Calculated properties

[PET-OMat-S (machine-learned potential)] NiGaSnSiO6 in R3: volume = 10.3 Å³/atom
[DFT-r2SCAN] inverse perovskite Ba3SiO: volume = 30.9 Å³/atom
[DFT-r2SCAN] Cs2SnBr3ClI2 in Fmm2: volume = 39.4 Å³/atom
[DFT-r2SCAN] trigonal GdLa2O3 in P-3m1: volume = 16.2 Å³/atom